Computed values

## K2CaY2Te5 (space group R3m)
r2SCAN+rVV10 results
net spin moment: 0.00 μ_B/atom